First-principles data

the S-decorated V_O near the interface between amorphous Al2O3 and the (-201) face of β-Ga2O3 (1.1 Å from interface 1 on the amorphous Al2O3 side) was studied in DFT-HSE06 (remark: one site in one model; the passivant doesn't stay bonded at the defect; includes a wider rearrangement of the stack; its depth differs with its charge; this method missed its lab check), where its transition level above valence band of β-Ga2O3 (+6/+4) equals 1.86 eV.